film of PdAs<sub>2</sub>(111) on La<sub>2</sub>BiO<sub>2</sub>(101) / r2SCAN+rVV10 / work of separation 1.43 J/m² / shortest distance across 2.18 Å / contact potential 2.58 eV
film of KF(100) on Ge(100) / r2SCAN+rVV10 / work of separation 0.285 J/m² / shortest distance across 1.92 Å / interface dipole -2.28 eV